Calculated properties

SiGe [R3m], +0.5% biaxial strain in the (11-20) plane | GGA-PBEsol | length of lattice vector a 3.934 angstrom | unit-cell parameter c 38.57 angstrom | density 3.896 g/cm^3 | mean NN distance 2.393 angstrom | d<sub>min</sub>(Ge–first shell) 2.402 angstrom | maximum first-shell bond length around germanium 2.462 angstrom
In<sub>5</sub>AlSb<sub>6</sub> [P3m1] | PET-OMat-S (machine-learned potential) | E<sub>form</sub> -0.11 eV atom⁻¹
Au<sub>2</sub>CuSn<sub>3</sub> [P6<sub>3</sub>/mcm], ε<sub>biax</sub> = +1% in the (0001) plane | GGA-PBE | volume 23.0 Å³ per atom
Hf<sub>2</sub>S<sub>2</sub>SeTe [P3m1], ε<sub>biax</sub> = +2.4% in the (0001) plane | PBE+D3(BJ) | volume 24.6 Å³ per atom